formula  space group  method  result
Ca2NiAg  Amm2, no. 38  r2SCAN  bare Drude plasma energy 3.97 eV; minimum Drude plasma frequency over polarization directions 3.17 eV; lowest volume plasmon energy Ep 5.15 eV; quasi-static Q_LSPR (−ε1/ε2) at 633 nm 0.47; solar absorptivity of the opaque material 39 %; visible transmittance T_vis at a film thickness of 10 nm 32 %
Sn4AsSeS2  P2/m  r²SCAN+rVV10  bare Drude plasma energy 4.34 eV; minimum Drude plasma frequency over polarization directions 3.98 eV; lowest volume plasmon energy Ep 16.05 eV; solar absorptivity of the opaque material 43 %; visible transmittance T_vis at a film thickness of 10 nm 10 %; bandwidth of hyperbolic dispersion 0.00 eV
Mg3Ag4In2  P-3m1, no. 164  r2SCAN  bare Drude plasma energy 6.70 eV; minimum Drude plasma frequency over polarization directions 5.94 eV; lowest volume plasmon energy Ep 10.56 eV; quasi-static Q_LSPR (−ε1/ε2) at 633 nm 0.21; solar absorptivity of the opaque material 29 %; visible transmittance T_vis at a film thickness of 10 nm 13 %
Sc4InC2As  P-6m2  r2SCAN  bare Drude plasma energy 4.63 eV; minimum Drude plasma frequency over polarization directions 0.14 eV; lowest volume plasmon energy Ep 13.14 eV; solar absorptivity of the opaque material 47 %; visible transmittance T_vis at a film thickness of 10 nm 35 %; bandwidth of hyperbolic dispersion 0.54 eV
YPdCuGe2  I-4m2  r2SCAN  bare Drude plasma energy 5.45 eV; minimum Drude plasma frequency over polarization directions 4.86 eV; lowest volume plasmon energy Ep 15.62 eV; quasi-static Q_LSPR (−ε1/ε2) at 633 nm 0.08; solar absorptivity of the opaque material 44 %; visible transmittance T_vis at a film thickness of 10 nm 35 %
Pd2PtSn  F-43m  r2SCAN  bare Drude plasma energy 7.07 eV; lowest volume plasmon energy Ep 17.70 eV; quasi-static Q_LSPR (−ε1/ε2) at 633 nm 0.68; solar absorptivity of the opaque material 33 %; visible transmittance T_vis at a film thickness of 10 nm 40 %; mean interband ε″ (800–2500 nm) 15
Ba2Au7Ga  P-4m2, no. 115  r2SCAN  bare Drude plasma energy 4.13 eV; minimum Drude plasma frequency over polarization directions 2.70 eV; lowest volume plasmon energy Ep 19.40 eV; quasi-static Q_LSPR (−ε1/ε2) at 633 nm 0.32; solar absorptivity of the opaque material 40 %; visible transmittance T_vis at a film thickness of 10 nm 33 %
TiNb5Pt2  P-4m2, no. 115  r2SCAN  bare Drude plasma energy 2.78 eV; lowest volume plasmon energy Ep 13.82 eV; quasi-static Q_LSPR (−ε1/ε2) at 633 nm 0.16; solar absorptivity of the opaque material 33 %; visible transmittance T_vis at a film thickness of 10 nm 12 %; bandwidth of hyperbolic dispersion 0.00 eV
CaRuIn4  Cmcm, no. 63  r2SCAN  bare Drude plasma energy 4.13 eV; minimum Drude plasma frequency over polarization directions 3.46 eV; lowest volume plasmon energy Ep 12.00 eV; quasi-static Q_LSPR (−ε1/ε2) at 633 nm 0.39; solar absorptivity of the opaque material 34 %; visible transmittance T_vis at a film thickness of 10 nm 25 %
TaRh6Zn5  Cmmm, no. 65  r2SCAN  bare Drude plasma energy 4.21 eV; minimum Drude plasma frequency over polarization directions 3.80 eV; lowest volume plasmon energy Ep 14.30 eV; solar absorptivity of the opaque material 44 %; visible transmittance T_vis at a film thickness of 10 nm 23 %; bandwidth of hyperbolic dispersion 0.00 eV
CaMg2Ag3  P4/mmm, no. 123  r2SCAN  bare Drude plasma energy 6.64 eV; minimum Drude plasma frequency over polarization directions 5.63 eV; lowest volume plasmon energy Ep 8.32 eV; quasi-static Q_LSPR (−ε1/ε2) at 633 nm 1.8; solar absorptivity of the opaque material 17 %; visible transmittance T_vis at a film thickness of 10 nm 36 %
CaAg4In6  I-42m, no. 121  r2SCAN  bare Drude plasma energy 4.65 eV; minimum Drude plasma frequency over polarization directions 4.26 eV; lowest volume plasmon energy Ep 10.54 eV; quasi-static Q_LSPR (−ε1/ε2) at 633 nm 0.89; solar absorptivity of the opaque material 26 %; visible transmittance T_vis at a film thickness of 10 nm 20 %
PrAuSb2  P4/nmm  r²SCAN+rVV10  bare Drude plasma energy 4.72 eV; minimum Drude plasma frequency over polarization directions 2.07 eV; lowest volume plasmon energy Ep 14.26 eV; solar absorptivity of the opaque material 43 %; visible transmittance T_vis at a film thickness of 10 nm 19 %; bandwidth of hyperbolic dispersion 0.09 eV
CaPdSi  P213  r2SCAN  bare Drude plasma energy 2.68 eV; lowest volume plasmon energy Ep 12.55 eV; quasi-static Q_LSPR (−ε1/ε2) at 633 nm 0.06; solar absorptivity of the opaque material 44 %; visible transmittance T_vis at a film thickness of 10 nm 26 %; mean interband ε″ (800–2500 nm) 34
La2YTe4  I-42d, no. 122  r²SCAN+rVV10  bare Drude plasma energy 2.15 eV; minimum Drude plasma frequency over polarization directions 2.07 eV; lowest volume plasmon energy Ep 15.26 eV; solar absorptivity of the opaque material 68 %; visible transmittance T_vis at a film thickness of 10 nm 48 %; bandwidth of hyperbolic dispersion 0.00 eV
Sr3Au2Ge4  C2/m  r2SCAN  bare Drude plasma energy 2.87 eV; minimum Drude plasma frequency over polarization directions 1.68 eV; lowest volume plasmon energy Ep 12.29 eV; solar absorptivity of the opaque material 55 %; visible transmittance T_vis at a film thickness of 10 nm 33 %; bandwidth of hyperbolic dispersion 0.13 eV
Ti3AlN  C2/m, no. 12  r2SCAN  bare Drude plasma energy 2.01 eV; minimum Drude plasma frequency over polarization directions 1.75 eV; lowest volume plasmon energy Ep 15.41 eV; solar absorptivity of the opaque material 44 %; visible transmittance T_vis at a film thickness of 10 nm 24 %; bandwidth of hyperbolic dispersion 0.00 eV
ZrPS  P4/nmm, no. 129  r2SCAN  bare Drude plasma energy 5.03 eV; minimum Drude plasma frequency over polarization directions 1.77 eV; lowest volume plasmon energy Ep 20.29 eV; solar absorptivity of the opaque material 50 %; visible transmittance T_vis at a film thickness of 10 nm 38 %; bandwidth of hyperbolic dispersion 0.27 eV
Sc5MgNi6  Immm, no. 71  r2SCAN  bare Drude plasma energy 4.89 eV; minimum Drude plasma frequency over polarization directions 4.54 eV; lowest volume plasmon energy Ep 13.39 eV; quasi-static Q_LSPR (−ε1/ε2) at 633 nm 0.32; solar absorptivity of the opaque material 38 %; visible transmittance T_vis at a film thickness of 10 nm 48 %
Zr6MoTe2  P-62m, no. 189  r2SCAN  bare Drude plasma energy 2.78 eV; minimum Drude plasma frequency over polarization directions 1.94 eV; lowest volume plasmon energy Ep 17.91 eV; quasi-static Q_LSPR (−ε1/ε2) at 633 nm 0.01; solar absorptivity of the opaque material 41 %; visible transmittance T_vis at a film thickness of 10 nm 22 %
Fe6Ga  R-3m  r2SCAN  bare Drude plasma energy 5.45 eV; minimum Drude plasma frequency over polarization directions 5.07 eV; lowest volume plasmon energy Ep 16.36 eV; quasi-static Q_LSPR (−ε1/ε2) at 633 nm 0.18; solar absorptivity of the opaque material 38 %; visible transmittance T_vis at a film thickness of 10 nm 26 %
Na3Sn4Cl12  Im-3, no. 204  r²SCAN+rVV10  bare Drude plasma energy 1.75 eV; lowest volume plasmon energy Ep 0.87 eV; onset of interband transitions 2.97 eV; optical transparency window width ΔE above the plasmon 2.10 eV; solar absorptivity of the opaque material 85 %; visible transmittance T_vis at a film thickness of 10 nm 96 %
ZrFePt2  P4/mmm, no. 123  r2SCAN  bare Drude plasma energy 4.12 eV; minimum Drude plasma frequency over polarization directions 3.86 eV; lowest volume plasmon energy Ep 13.88 eV; solar absorptivity of the opaque material 44 %; visible transmittance T_vis at a film thickness of 10 nm 14 %; bandwidth of hyperbolic dispersion 0.00 eV
VWMo  I4mm, no. 107  r2SCAN  bare Drude plasma energy 6.90 eV; minimum Drude plasma frequency over polarization directions 6.64 eV; lowest volume plasmon energy Ep 10.82 eV; quasi-static Q_LSPR (−ε1/ε2) at 633 nm 0.02; solar absorptivity of the opaque material 35 %; visible transmittance T_vis at a film thickness of 10 nm 17 %
MgIrCuZn  Pmmm, no. 47  r2SCAN  bare Drude plasma energy 5.72 eV; minimum Drude plasma frequency over polarization directions 5.20 eV; lowest volume plasmon energy Ep 17.05 eV; quasi-static Q_LSPR (−ε1/ε2) at 633 nm 0.26; solar absorptivity of the opaque material 37 %; visible transmittance T_vis at a film thickness of 10 nm 30 %
PdAu2Zn8  Imm2, no. 44  r2SCAN  bare Drude plasma energy 6.51 eV; minimum Drude plasma frequency over polarization directions 5.34 eV; lowest volume plasmon energy Ep 12.45 eV; quasi-static Q_LSPR (−ε1/ε2) at 633 nm 0.64; solar absorptivity of the opaque material 24 %; visible transmittance T_vis at a film thickness of 10 nm 18 %
SrPd2  P63/mmc  r2SCAN  bare Drude plasma energy 2.41 eV; minimum Drude plasma frequency over polarization directions 1.96 eV; lowest volume plasmon energy Ep 8.23 eV; solar absorptivity of the opaque material 46 %; visible transmittance T_vis at a film thickness of 10 nm 26 %; bandwidth of hyperbolic dispersion 0.00 eV
Y3RhIr2In2Sn  Amm2  r2SCAN  bare Drude plasma energy 3.28 eV; minimum Drude plasma frequency over polarization directions 2.55 eV; lowest volume plasmon energy Ep 14.31 eV; solar absorptivity of the opaque material 44 %; visible transmittance T_vis at a film thickness of 10 nm 28 %; bandwidth of hyperbolic dispersion 0.00 eV
Ag2Au5Ga  Pbam, no. 55  r2SCAN  bare Drude plasma energy 6.47 eV; minimum Drude plasma frequency over polarization directions 5.63 eV; quasi-static Q_LSPR (−ε1/ε2) at 633 nm 1.7; solar absorptivity of the opaque material 21 %; visible transmittance T_vis at a film thickness of 10 nm 38 %; bandwidth of hyperbolic dispersion 0.00 eV
YScAu  P-62m, no. 189  r2SCAN  bare Drude plasma energy 1.86 eV; minimum Drude plasma frequency over polarization directions 1.55 eV; lowest volume plasmon energy Ep 12.29 eV; quasi-static Q_LSPR (−ε1/ε2) at 633 nm 0.23; solar absorptivity of the opaque material 47 %; visible transmittance T_vis at a film thickness of 10 nm 36 %
La10Si8O3  P6/mmm, no. 191  r2SCAN  bare Drude plasma energy 1.96 eV; minimum Drude plasma frequency over polarization directions 1.74 eV; lowest volume plasmon energy Ep 13.40 eV; solar absorptivity of the opaque material 54 %; visible transmittance T_vis at a film thickness of 10 nm 32 %; bandwidth of hyperbolic dispersion 0.00 eV
MoPd2Ag  P4/mmm, no. 123  r2SCAN  bare Drude plasma energy 6.16 eV; minimum Drude plasma frequency over polarization directions 5.14 eV; lowest volume plasmon energy Ep 9.40 eV; quasi-static Q_LSPR (−ε1/ε2) at 633 nm 0.06; solar absorptivity of the opaque material 33 %; visible transmittance T_vis at a film thickness of 10 nm 18 %